DFT results

Q: What does DFT-PBEsol give for BAs (F-43m) (in uniaxial strain normal to (111), lateral lattice held)?
A: The true stress at 1.2% elongation is 3.97 GPa, the true stress at 3% elongation is 9.44 GPa, the true stress at 6% elongation is 17.2 GPa, the true stress at 9% elongation is 23.1 GPa, the true stress at 12% elongation is 27.2 GPa and the true stress at 15% elongation is 28.8 GPa.

Task: estimate the DFT-PBEsol result for an ordered alloy with Sb on 1 of 16 W sites in W (Im-3m) (neutral W15Sb cell of symmetry Pm-3m, in tension along [100], other stresses relaxed).
Answer: true stress at 13.9% elongation 22.8 GPa, true stress at 15% elongation 22.7 GPa, true stress at 16.2% elongation 22.2 GPa and true stress at 17.5% elongation 20.7 GPa